Calculated properties

Formula & Case & Method & Remark & Segregation energy relative to the equivalent site in bulk NiAl (negative if bound), most stable site [eV] \\
\hline
NiAl (CsCl structure) Σ3 (111)[1-10] STGB containing Mo substituted for Al & solute coverage of 1.76 nm⁻² & DFT-r2SCAN & not checked against measurements & -0.80 \\